Experiment gives HfN (Fm-3m) a density of 14 g/cm³. With DFT (PBEsol), we obtain for the hafnium nitride HfN (#194) a density of 13.76 g/cm³, a decomposition energy ΔE_d (compound minus competing phases) of 137 meV/atom and a DOS at the Fermi level of 0.17 per eV per atom.
In the lab, V2N (P-31m) shows a formation enthalpy of -264.5 kJ/mol (298 K). With a learned potential, on a structure that the potential relaxed and DFT didn't, we obtain for the vanadium nitride V2N (#141) a volume after relaxation with a machine-learning interatomic potential instead of DFT of 10.71 A^3/atom, a MLIP formation energy (MLIP-relaxed structure, no DFT relaxation) of -0.883 eV atom⁻¹ and an energy relative to competing phases from a machine-learning potential, on a geometry optimized with the potential but not with DFT of 111 meV/atom.
With r2SCAN+rVV10, we obtain for the thallium thorium fluoride Tl2ThF6 (#189) a volume of 17.1 A^3/atom.
With DD-r2SCANH with spin-orbit coupling, we obtain for Li3Ga4AsTe6 (#146) a calculated band gap of 1.79 eV.
Calculations on the (001) surface of calcium manganese silicide CaMnSi (#129) with r2SCAN meta-GGA (remark: on (001), N next to Ca, H to Ca and Si) yield a kinetic barrier to dissociative adsorption of NH3 gas with the r2SCAN meta-GGA of 0.16 eV, a DFT-r2SCAN reaction barrier for NH3 dissociation from the adsorbed molecular precursor of 0.86 eV and a NH3 dissociation TS energy (r2SCAN) of 0.16 eV.
With r2SCAN meta-GGA, we obtain for the barium germanide Ba3Ge4 (#63) a magnetic moment per atom of 0.00 μB/atom.
Calculations on the bismuth magnesium iron oxide BiMg2FeO6 (#146) with HSE06 hybrid DFT yield a calculated band gap of 2.78 eV.
Calculations on the nickel vanadium oxide NiV3O9 (#2) with r2SCAN meta-GGA yield an E_form of -2.17 eV atom⁻¹.
With the study of doping limits (r2SCAN, against HSE06's band edges), we obtain for PdPt3As5P3 (#146) a p-type Fermi level limit above E_v of -0.76 eV.
With r2SCAN+U+rVV10, we obtain for the (101) surface of T′-La2CuO4 an E_surf of 1.22 J m-2.
With the study of doping limits (r2SCAN, against HSE06's band edges), we obtain for Ba3CaO4 (R-3m) a p-type Fermi level limit above E_v of 0.47 eV and an E_CBM − E_pin for n-type doping of -0.54 eV.
With HSE06 hybrid DFT, we obtain for RbGaSi2S6 (#1) a calculated band gap of 4.35 eV.
Calculations on Rb2HfGeO5 (#63) with a fit to the RPA's screening (on r2SCAN's bands) yield a range-separation parameter μ of 1.39 Å⁻¹.
With r2SCAN meta-GGA, we obtain for the neutral O vacancy (V_{O}) in lithium manganese oxide Li3Mn3O8 (#166) a change in net spin moment caused by a single vacancy of 2 μ_B.
Calculations on ThCu4Zn intermetallic (#186) with r2SCAN meta-GGA yield a volume of 15.4 A^3/atom.
Calculations on LaInSeS2 (Pnma) with r2SCAN+rVV10 yield a volume of 24.5 A^3/atom.